DFT results

gaseous SeH(iPr), name: hydrido(isopropyl)selenium / PBE0-D3(BJ)//ωB97X-D3(BJ) (remark: not checked against measurements; the ion is at best metastable) / AEA to a weakly bound anionic complex of fragments -0.19 eV
first transition state in the aqueous cleavage of the Si-O bond of Si(OH)-O at a corner of the cube Si8O12, whose other corners bear H (a cluster model of SiO2) by F⁻, 3 further explicit waters, etchant at 1 mol/L, associative path; at this point: Si-F forms / ωB97M-V/SMD//B3LYP-D4 / Si–O(leaving group) Wiberg bond index 0.63 / IAO partial charge of the central Si 1.93 e / q_IAO(leaving O) -1.01 e / WBI of the forming Si–F bond 0.10
glassy InGaZnO₄, O atom (bonded to 2 In and 1 Ga; 3.93 Å from the defect) at interstitial H (charge +1; as a hydroxyl; nearest metals Zn at 2.3 Å, Zn at 2.3 Å, Zn at 2.5 Å, In at 2.6 Å and Ga at 2.9 Å) / r²SCAN (remark: such values missed their lab check; a learned potential made the glass) / electric quadrupole coupling constant C_Q of the O-17 nucleus 3.62 MHz / EFG asymmetry parameter η 0.67
ferroelectric orthorhombic HfO₂, Ru hopping between interstitial positions, path: the lowest for long-range travel along one line, charge +2 / HSE (remark: a rival form or path lies close; a doubtful electronic state; not checked against measurements) / ΔP_min, lowest principal value of the transition-state elastic dipole tensor less the orientational average of the ground-state one (P > 0 for expansion) -17.4 eV / middle eigenvalue of ΔP = P_saddle − ⟨P_ground state⟩, with ⟨ ⟩ the average over orientations (positive for lattice expansion) 6.0 eV / max. principal value of the migration dipole tensor, transition state minus orientational average of the ground state (> 0 for expansion) 25.1 eV
SiCl4 adsorbed on Cu(111) / detailed balance with unit sticking on r2SCAN+rVV10//rev-vdW-DF2 (remark: the same calculation in rev-vdW-DF2 missed its lab check on binding energies) / desorption rate constant at 200 °C, log10(k/s⁻¹) 10.7 / desorption rate constant at 300 °C, log10(k/s⁻¹) 11.5 / desorption rate constant at 400 °C, log10(k/s⁻¹) 12.0
[Zn(C₅H₇O₂)(H₂O)₄]+ in aqueous media, octahedral, singlet, ligand bound by 2 carbonyl O; ligand, in any protonation state: acetylacetonate / ωB97M-V/SMD//B3LYP-D4 with no outer waters / orbital energy of the HOMO -8.770 eV / LUMO energy level (E_LUMO, potentially a diffuse state) 0.451 eV / continuum solvation free energy ΔG_solv -291.3 kJ/mol / dipole moment in the center-of-mass frame 7.46 D
monoclinic ZrO2 (P21/c), interstitial C, charge +4, atom: Zr with 7 O at 2.00 to 2.54 Å and 1 C at 2.76 Å, 2.8 Å from the defect / PBEsol ΔSCF on r2SCAN geometries (remark: such values missed their lab check, which had only other elements) / Zr 3d BE shift vs. pristine crystal 0.95 eV
gas-phase dissociative electron attachment e⁻ + Zn(allyl)2 → Zn(allyl)⁻ + allyl / B2GP-PLYP-D3(BJ)//ωB97X-D3(BJ) (remark: not checked against measurements) / thermochemical threshold E_th(0 K) 1.17 eV
the reaction HCN* → CH* + N* on Ir(111) precovered with 5.8 CH per nm², 1.03 nm² cell / rev-vdW-DF2 (remark: not checked against measurements) / energy of reaction with all species adsorbed separately -0.47 eV
F-loss channel forming IrCl₃⁻ in DEA to gaseous IrFCl₃ / CCSD(T)//ωB97X-D3(BJ) (remark: not checked against measurements; a ground state's spin is unsure) / thermochemical threshold E_th(0 K) -0.36 eV
SiGe (F-43m) with Bi on 0.926% of the Si sites (2.2×10²⁰ cm⁻³), ordered alloy, periodic array of neutral dopants, at the undoped r2SCAN lattice / r²SCAN (remark: the same calculation in HSE06 missed its lab check) / spin-orbit-induced relative change in m*_opt of the undoped host at equivalent rigid-band electron doping -1 %
Ta((CH3)3CN)(HN(CH3)2)(NH2) adsorbed on N-terminated ε-TaN(10-11) / optB88-vdW//rev-vdW-DF2 (remark: the same calculation in rev-vdW-DF2 missed its lab check) / reaction energy to form it from solid tantalum and gaseous CH₄, NH₃ and H₂ -0.20 eV
bare Ni(110), removal of one surface atom as Ni(g), 0.68 nm² cell / RPBE//r2SCAN+rVV10 (remark: not checked against measurements; an upper bound; its electronic state is in doubt) / ΔE_removal at the most favorable site found, with any ligands drawn from the surface 4.45 eV
gaseous IrI(CO), name: carbonyliodoiridium / ωB97M-V without VV10//ωB97X-D3(BJ) (remark: not checked against measurements; a ground state's spin is unsure) / average static electronic dipole polarizability 13.9 Å^3
gaseous MoSF2, name: difluorosulfidomolybdenum / ωB97M-V without VV10//ωB97X-D3(BJ) / electric dipole moment 0.40 D
polar Pca2₁ ZrO₂ with cation-site fractions of 9.38% Al and 9.38% V, fully relaxed (zero stress), one Zr₂₆Al₃V₃O₆₄ SQS realization, single ferroelectric domain, Voigt axes 1 ∥ long lattice vector and 3 ∥ P counted from fluorite / r²SCAN (remark: not checked against measurements; the polar phase is strongly distorted; functionals disagree widely) / d33,f of a substrate-clamped film along the c axis -11.95 pm/V